DFT results

Q: What does r2SCAN+rVV10 give for a neutral Cr-site vacancy (6-fold site) in monoclinic Cr2F5 (dichromium pentafluoride) in C2/c, no. 15 (28-atom cell)?
A: The theoretical largest Eg near the Fermi energy is 0.644 eV and the theoretical energy gap between occupied and unoccupied states is 0.000 eV.

Q: What does DFT-LDA give for YAlO3 in R-3c?
A: The theoretical bandgap is 5.06 eV.

Q: What does DFT (PBE) give for the (110) surface of cubic Ta3Ti in Fm-3m, no. 225 (9.3 Å film)?
A: The DOS within ~0.2 eV of EF is 1.628 states/eV per atom.

Task: estimate the DFT (PBEsol) result for PtAgCu2 in Pmm2.
Answer: DOS within ~0.4 eV of EF 0.411 states/eV per atom

Q: What does DFT (PBE) give for the (110) surface of CaF2-type platinum dialuminide (12.6 Å film)?
A: The mean nearest-neighbour distance is 2.537 Å, the separation of the film's two opposite outermost atomic planes is 10.35 Å and the closest atom–atom distance is 2.519 Å.

Task: estimate the DFT (PBE) result for Sb substituting for Hf in HfSiO4 in I41/amd (1 in 6) (remark: doubtful).
Answer: total spin moment ms of the cell 0.097 μ_B and largest local magnetic moment (spin contribution) 0.032 μ_B

Q: What does r2SCAN meta-GGA give for LaNi2Ge2 in I4/mmm?
A: The DOS within ~0.2 eV of EF is 0.748 states/eV per atom.

Task: estimate the DFT (PBE) result for tetragonal HfZr2N3 in I4/mmm, no. 139 (remark: doubtful: it includes the strain energy of another functional's geometry).
Answer: formation energy from the elements -1.94 eV atom⁻¹